{"compound": "Os", "space_group": "P6₃/mmc", "system": "vacancy-trapped fluorine", "method": "PBEsol on rescaled r2SCAN geometries", "remark": "not checked against measurements", "base-10 logarithm of the number of vacancies per host atom needed to bind half of the fluorine atoms at 100 °C": -76.1, "base-10 logarithm of the number of vacancies per host atom needed to bind half of the fluorine atoms at 400 °C": -42.5, "base-10 logarithm of the number of vacancies per host atom needed to bind half of the fluorine atoms at 800 °C": -26.9}
{"compound": "W2C", "space_group": "P-31m", "system": "F trapped at a vacancy of C, the lowest of the inequivalent C sites", "method": "PBEsol on rescaled r2SCAN geometries", "remark": "not checked against measurements; includes the vacancy's move to another kind of site", "base-10 logarithm of the number of vacancies per host atom needed to bind half of the fluorine atoms at 100 °C": -0.1, "base-10 logarithm of the number of vacancies per host atom needed to bind half of the fluorine atoms at 400 °C": -0.2, "base-10 logarithm of the number of vacancies per host atom needed to bind half of the fluorine atoms at 800 °C": -0.2}